* AgCu2Ni in #123, V_Cu (q = 0) defect, pure-element reservoirs, 32-atom supercell: AM05 (remark: doubtful: it includes the strain energy of another functional's geometry) defect formation enthalpy ΔHf 1.4 eV
* HfRh6Si4 in #187, Rh_Si (q = 0) defect (9-fold site), pure-element reservoirs, 33-atom supercell: HSE06 (remark: doubtful: it includes the strain energy of another functional's geometry) defect formation enthalpy ΔHf 6.2 eV
* InCoTiS3 in P21/m, neutral In-on-Co antisite, 36-atom cell, from the pure elements: optPBE-vdW (remark: doubtful: it includes the strain energy of another functional's geometry) defect formation enthalpy ΔHf 1.6 eV
* Hg2O7Sb2 in #227, V_Hg (q = 0) defect, pure-element reservoirs, 44-atom supercell: r2SCAN+D3(BJ)-ATM (remark: doubtful: a missing or small moment may come from starting with too little spin, or none) defect formation enthalpy ΔHf 4.2 eV
* Ga2In2S3Se3 in #8, Ga_i (q = 0) defect, pure-element reservoirs, 30-atom supercell: r2SCAN+D3(BJ) defect formation enthalpy ΔHf 0.0 eV
* YNi2Al3 in P6/mmm, neutral Y vacancy (6-fold site), 36-atom cell, from the pure elements: PET-OMAD-S (machine-learned potential) defect formation enthalpy ΔHf 3.4 eV
* O4UY in #141, Li_i (q = 0) defect, pure-element reservoirs, 24-atom supercell: PBEsol defect formation enthalpy ΔHf 0.4 eV
* Y8As3PS4 in R-3m, neutral S vacancy (site 2 of 2), 32-atom cell, from the pure elements: optPBE-vdW (remark: doubtful: it includes the strain energy of another functional's geometry) defect formation enthalpy ΔHf 4.7 eV
* Pb4SnS4Se in C2/m, neutral H interstitial, 30-atom cell, from the pure elements: r2SCAN+rVV10 defect formation enthalpy ΔHf 1.6 eV
* Cl5Rb2STa in #107, V_Cl (q = 0) defect (5-fold site), pure-element reservoirs, 36-atom supercell: PBEsol defect formation enthalpy ΔHf 2.4 eV
* La2Ni9Sr in #166, Sr_La (q = 0) defect, pure-element reservoirs, 36-atom supercell: r²SCAN (remark: doubtful) defect formation enthalpy ΔHf 1.2 eV
* PdPtSe2Te2 in #7, V_Pt (q = 0) defect, pure-element reservoirs, 24-atom supercell: r2SCAN+SOC (remark: doubtful: it includes the strain energy of another functional's geometry) defect formation enthalpy ΔHf 0.5 eV
* BiIn2Sb in #122, V_Bi (q = 0) defect, pure-element reservoirs, 32-atom supercell: r²SCAN (remark: doubtful) defect formation enthalpy ΔHf 2.4 eV
* Sn3Y4 in #220, V_Y (q = 0) defect, Y-rich limit, 28-atom supercell: PBEsol defect formation enthalpy ΔHf 3.1 eV
* ScTiAl6 in P4/mmm, neutral Al-on-Sc antisite, 32-atom cell, from the pure elements: TM (remark: doubtful: it includes the strain energy of another functional's geometry) defect formation enthalpy ΔHf 2.5 eV
* TiNbMoGa in P4mm, neutral Nb-on-Ti antisite, 32-atom cell, from the pure elements: r2SCAN+SOC (remark: doubtful: it includes the strain energy of another functional's geometry) defect formation enthalpy ΔHf 0.5 eV
* Mo3Se4Te4V in #1, Vac_Te (q = 0) defect (site 3 of 4), pure-element reservoirs, 24-atom supercell: rVV10 (remark: doubtful: it relaxed to a cell whose proportions differ from the given one's by over 8%) defect formation enthalpy ΔHf 2.2 eV
* AsMg2O7P in #8, V_O (q = 0) defect (site 5 of 5), pure-element reservoirs, 55-atom supercell: HSE06 defect formation enthalpy ΔHf 2.4 eV
* Ga2MnO4 in #82, V_Mn (q = 0) defect, pure-element reservoirs, 35-atom supercell: r²SCAN defect formation enthalpy ΔHf 4.4 eV
* O2PbZr2 in #139, V_Pb (q = 0) defect, pure-element reservoirs, 25-atom supercell: HSE06 (remark: doubtful: it includes the strain energy of another functional's geometry) defect formation enthalpy ΔHf 1.6 eV
* CsLaTe2 in #194, V_Te (q = 0) defect, pure-element reservoirs, 32-atom supercell: PBEsol defect formation enthalpy ΔHf 3.8 eV
* IO6PbSc in #149, H_i (q = 0) defect, pure-element reservoirs, 27-atom supercell: optB88-vdW (remark: doubtful: it includes the strain energy of another functional's geometry) defect formation enthalpy ΔHf -1.3 eV
* BaMg2S3 in #71, V_Mg (q = 0) defect, pure-element reservoirs, 30-atom supercell: PBEsol (remark: doubtful) defect formation enthalpy ΔHf 5.4 eV
* GeS7Sb4 in #164, V_S (q = 0) defect (site 1 of 4), pure-element reservoirs, 36-atom supercell: SOGGA11 (remark: doubtful: it includes the strain energy of another functional's geometry) defect formation enthalpy ΔHf 1.3 eV
* Au4Ag3Al in P4/mmm, neutral Al vacancy, 32-atom cell, from the pure elements: PET-OMat-S (machine-learned potential) defect formation enthalpy ΔHf 0.5 eV
* NpS in #221, V_Np (q = 0) defect, Np-rich limit, 32-atom supercell: LDA (remark: doubtful: it includes the strain energy of another functional's geometry) defect formation enthalpy ΔHf -0.9 eV
* ordered Hf0.5Zr0.5V2 in #216, neutral vanadium-on-zirconium antisite defect, pure-element reservoirs, 24-atom supercell: HSE06 (remark: doubtful: it includes the strain energy of another functional's geometry) defect formation enthalpy ΔHf -0.1 eV
* GePd4Se8 in #166, H_i (q = 0) defect, pure-element reservoirs, 26-atom supercell: vdW-DF-C09 (remark: doubtful: it includes the strain energy of another functional's geometry) defect formation enthalpy ΔHf 0.2 eV
* InGa2AlAs4 in C2/m, neutral As-on-Ga antisite, 32-atom cell, from the pure elements: BEEF-vdW (remark: doubtful: it includes the strain energy of another functional's geometry) defect formation enthalpy ΔHf 0.6 eV
* AlGe3Sr2Zn4 in #115, V_Ge (q = 0) defect (4-fold site), pure-element reservoirs, 30-atom supercell: AM05 (remark: doubtful: it includes the strain energy of another functional's geometry) defect formation enthalpy ΔHf 1.6 eV
* La2PtSi2 in #12, H_i (q = 0) defect, pure-element reservoirs, 30-atom supercell: rVV10 (remark: doubtful: it includes the strain energy of another functional's geometry) defect formation enthalpy ΔHf -0.7 eV
* CaSiSr in #216, V_Sr (q = 0) defect, pure-element reservoirs, 24-atom supercell: MACE-MPA-0+D3(BJ) (machine-learned potential) defect formation enthalpy ΔHf 2.6 eV